Calculations on the (010) surface of PdAu6In2 (space group C2/m) (4.1 Å film) with HSEsol (remark: doubtful: it includes the strain energy of another functional's geometry) yield a surface energy per unit area of 1.1 J/m2. With r²SCAN, we obtain for O substituting for N (site 4 of 4) in TaNb6C3N4 (space group Cm) (1 in 12) a lattice parameter a of 7.717 Å, a b of 2.997 Å, a c-axis lattice parameter of 13.48 Å, an avg. dopant–NN distance (6 neighbors) of 2.278 Å and a relative change in volume per atom of 0.032 %.